Calculated properties

Ni3GeV4O16 (C2/m, No. 12)
functional: r2SCAN+U
shear modulus: 60 GPa
Young's modulus: 150 GPa

Y2BiInO7 (P-1, No. 2), element: O
functional: DFT (r2SCAN)
energy of a vacancy of O in a face: 0.86 eV

BiMg2VO6 (Cmcm, No. 63)
functional: DFT (r2SCAN)
electronic permittivity by r2SCAN: 3.73

Ti3V2W(PO4)6 (R3, No. 146)
functional: r2SCAN+U
density: 3.70 g/cm³
energy above competing phases: 27 meV/atom

ZrRuB (P-62m, No. 189), (30-31) slab
functional: DFT (r2SCAN)
surface energy: 2.90 J/m2

CoZn3 (I4/mmm, No. 139), (114) slab
functional: r2SCAN+rVV10
surface energy: 1.48 J/m2

VFeB6 (Pmn21, No. 31)
functional: DFT (r2SCAN)
density: 4.82 g/cm³
energy above competing phases: 30 meV/atom
cohesive energy: 6.14 eV/atom
states at Fermi level: 0.19 per eV per atom

BaZrAs2 (R-3m, No. 166)
functional: DFT (r2SCAN)
magnetic moment: 0.00 μB/atom

MgCdTe2 (Pna21)
functional: r2SCAN+rVV10, without spin-orbit coupling, averaged at 300 K, over all directions
mean hole mass: 1.17 mₑ

MgZnGaSbN4 (Pc)
functional: DFT (r2SCAN)
formation energy: -0.35 eV/atom

Hf2Be2PbTe2 (Cmmm, No. 65)
functional: r2SCAN+rVV10
volume: 20.4 Å³/atom

Lu2ZnSe4 (P63mc, No. 186)
functional: DFT (r2SCAN)
volume: 25.8 Å³/atom

HfTi2AlN (Cmcm)
functional: hybrid DFT (HSE06)
computed band gap: 0.00 eV

La2Pd6Cu (Fm-3m), (111) surface
functional: RPBE
remark: on (111), nearest to Pd
barrier to splitting gaseous CO2 in RPBE: 0.43 eV
barrier to splitting adsorbed CO2 in RPBE: 0.80 eV
transition-state energy for splitting CO2 in RPBE: 0.43 eV

Be5TeS4 (P21, No. 4), carriers: holes
functional: HSE06 with spin-orbit coupling where it matters, at 300 K
density-of-states mass of the holes in HSE06: 0.83 mₑ

Cs2PbZnO4 (Pca21, No. 29), spin-unpolarized
functional: DFT (r2SCAN)
computed band gap: 1.51 eV

BaGeO3 (P21/c)
functional: DFT (r2SCAN)
mean surface energy of the equilibrium shape: 0.55 J/m²
share of the equilibrium shape on its main form of face: 41 %
flatness of the equilibrium shape: 1.55
elongation of the equilibrium shape: 1.04
sphericity of the equilibrium shape: 0.84
formation energy of a 5 nm particle: -2.395 eV per atom

SnO(SO4) (P4122, No. 91)
functional: hybrid DFT (HSE06)
computed least direct gap: 4.02 eV
computed band gap with spin-orbit coupling: 4.03 eV
density: 4.27 g/cm³
energy above competing phases: 53 meV/atom

Nb2MoO3 (P4/mmm, No. 123)
functional: DFT (PBEsol)
density: 7.64 g/cm³
energy above competing phases: 156 meV/atom
states at Fermi level: 0.55 per eV per atom

FeSi-type OsSi (P213, No. 198)
functional: r2SCANh
computed least direct gap: 1.15 eV
computed band gap with spin-orbit coupling: 0.75 eV
density: 13.60 g/cm³
energy above competing phases: -28 meV/atom
lab value: band gap 0.34 eV (cubic FeSi type, 300 K), density 13.71 g/cm³ (FeSi type)

MoTe2O7 (P-1, No. 2), Co in an interstitial position (Co(i))
functional: the study of a defect (r2SCAN+rVV10, against HSE06's band edges)
defect's formation energy in mid-gap, under the growth that favours it: 0.31 eV
mid-gap cost of interstitial Co from its element: -1.08 eV

Ti6ZnAl (P-6m2)
functional: DFT (r2SCAN)
remark: the magnetic order is undecided
magnetic moment: 0.00 μB/atom

Gd2Si2O7 (Pnma)
functional: r2SCAN+rVV10
bulk modulus: 119 GPa

Zn24Be3S26 (Cm, No. 8)
functional: DFT (r2SCAN)
density: 3.93 g/cm³
energy above competing phases: 66 meV/atom
cohesive energy: 3.26 eV/atom